Calculated properties

## body-centered tetragonal In (101) deposited on rhombohedral GeTe (11-20)
r²SCAN+rVV10 results
shortest distance across the interface: 2.74 angstrom
interface dipole: -0.634 eV

## bcc Ta (111) deposited on rhombohedral BaSiF6 (11-20)
r²SCAN+rVV10 results
shortest distance across the interface: 2.22 angstrom
interface dipole: 0.826 eV

## fcc Al (110) deposited on tetragonal AlInAs2 (112) [zincblende (110)]
r²SCAN+rVV10 results
shortest distance across the interface: 2.45 angstrom
interface dipole: -0.474 eV

## cubic TiN (100) deposited on cubic RbAu (110), fit 2
r²SCAN+rVV10 results
shortest distance across the interface: 2.92 angstrom
interface dipole: 0.254 eV

## cubic LaPd3 (111) deposited on orthorhombic SnS (100)
r²SCAN+rVV10 results
shortest distance across the interface: 2.56 angstrom
interface dipole: -0.346 eV

## fcc Ag (100) deposited on orthorhombic Sb2S3 (100)
r²SCAN+rVV10 results
shortest distance across the interface: 2.43 angstrom
interface dipole: 0.00265 eV

## Fm-3m ThN(100) on I-4 BAsO4(100)
r²SCAN+rVV10 results
shortest distance across the interface: 2.29 angstrom
interface dipole: -3.33 eV

## Fm-3m Ag(100) on P21/c LaVO4(010), fit 3
r²SCAN+rVV10 results
shortest distance across the interface: 2.39 angstrom
interface dipole: 0.362 eV

## tetragonal CoSn2 (101) deposited on cubic C (100)
r²SCAN+rVV10 results
shortest distance across the interface: 2.00 angstrom
interface dipole: -1.32 eV

## Fm-3m Ag(100) on F-43m ZnTe(100)
r²SCAN+rVV10 results
shortest distance across the interface: 2.60 angstrom
interface dipole: -0.0771 eV

## α2-Ti3Al (0001) deposited on trigonal CaCd2P2 (0001)
r²SCAN+rVV10 results
shortest distance across the interface: 2.42 angstrom
interface dipole: 1.14 eV

## bcc Ta (110) deposited on rhombohedral Al2O3 (01-12), fit 4
r²SCAN+rVV10 results
shortest distance across the interface: 2.09 angstrom
interface dipole: 1.66 eV

## fcc Al (111) deposited on tetragonal Ba3SiO5 (112)
r²SCAN+rVV10 results
shortest distance across the interface: 1.77 angstrom
interface dipole: 2.17 eV

## I-43d Cu15Si4(100) on Pm-3m SrZrO3(100)
r²SCAN+rVV10 results
shortest distance across the interface: 1.69 angstrom
interface dipole: 3.26 eV

## cubic SrTl (110) deposited on zinc-blende BeTe (110)
r²SCAN+rVV10 results
shortest distance across the interface: 3.19 angstrom
interface dipole: -1.00 eV

## P63/mmc Sr(10-10) on P-3m1 CaMg2Bi2(10-11)
r²SCAN+rVV10 results
shortest distance across the interface: 3.17 angstrom
interface dipole: -0.363 eV